{"compound": "RbZn4(BO3)3", "space_group": "P2/c", "method": "r2SCAN", "formation energy from the elements [eV/atom]": -2.14}
{"compound": "Ba3In4O9 (01-12) surface", "space_group": "R32", "system": "O termination above Ba, from the bulk band edges", "method": "HSE06", "CBM depth below vacuum [eV]": 2.09}
{"compound": "wurtzite AlN", "space_group": "P63mc", "system": "O on N's site next to interstitial N", "method": "HSE06", "remark": "O_N–N_i(-2) has rearranged away from the named sites", "E_b (positive = bound) for O_N^{+} + N_i^{3-} ⇌ (O_N–N_i)^{2-} [eV]": 4.62}
{"compound": "beta-silicon nitride", "system": "carbon on the silicon site adjacent to a silicon vacancy (C_Si–V_Si)", "method": "HSE06", "remark": "C_Si–v_Si(+2) can rearrange into a lower defect; the host may rearrange around C_Si–v_Si(+2); C_Si–v_Si can rearrange into a lower defect; v_Si can rearrange into a lower defect", "E_b (positive = bound) for C_Si^{+} + V_Si^{0} + h⁺ ⇌ (C_Si–V_Si)^{2+} [eV]": 2.90}